Simulation summary

compound & symmetry & case & functional & remark & result \\
\hline
ScNi4Au & F-43m & neutral Ni vacancy, 24-atom cell & DFT-HSE06 & - & near-Fermi-level density of states (DOS, window half-width ≈ 0.4 eV) 0.346 states/eV per atom; spin polarization near EF -37.81 %; net spin magnetisation per cell 6.291 Bohr magnetons; largest on-site spin moment 0.721 Bohr magnetons \\
Cr3Pd2 & I4/mmm & (110) surface, 7.8 Å film & DFT (LDA) & doubtful: it includes the strain energy of another functional's geometry & surface energy per unit area 2.50 J m⁻² \\
CoNi₂Cu & R3̄m, No. 166 & - & PET-OMat-S (machine-learned potential) & without LO-TO splitting & ω_max(Γ) 289 1/cm \\
lithium cuprate & C2/m, No. 12 & point defect Mg(Li), site fraction 1/12 & DFT-PBEsol & - & substitutional energy -0.51 eV \\
Rh₅AuIn₄ & P4/mmm, No. 123 & point defect Pd(Rh) (next to 8 In and 6 Rh), site fraction 1/20 & N12 & doubtful: it includes the strain energy of another functional's geometry & substitutional energy -0.09 eV \\
Yb₅Cu₂Cd & Fmmm, No. 69 & point defect Ta(Yb) (3-fold site), site fraction 1/20 & DFT-PBEsol & doubtful & near-Fermi-level density of states (DOS, window half-width ≈ 0.4 eV) 5.004 states/eV per atom \\
Mn2Sn3O8 & C2/m & - & DFT-r2SCAN & - & total magnetic moment per atom 0.77 μB/atom \\
NiBiTe & Pmn2₁, No. 31 & (110) surface plane, 12.7 Å thick film & MS-B86bl & - & near-Fermi-level density of states (DOS, window half-width ≈ 0.2 eV) 0.601 states/eV per atom \\
Ta₂NbCN₂ & P3m1, No. 156 & - & DFT-r2SCAN & - & V/N 11.0 Å³ per atom \\
NbNi₂ & P6₃/mmc, No. 194 & - & DFT-PBEsol & - & density ρ 9.327 g/cm3; ⟨dNN⟩ 2.471 angstrom; a-axis length 4.738 angstrom; cell parameter along the c axis 7.703 angstrom; average distance from Ni to its 6 nearest neighbors 2.370 angstrom \\
La6SbBi5 & C2/m & (010) surface, 6.9 Å film & r2SCAN+D4 & doubtful & near-Fermi-level density of states (DOS, window half-width ≈ 0.2 eV) 0.444 states/eV per atom \\
Ti₅WZn₂ & I4/mmm, No. 139 & (100) surface plane, 4.5 Å thick film & r2SCAN+SOC & - & near-Fermi-level density of states (DOS, window half-width ≈ 0.2 eV) 1.452 states/eV per atom \\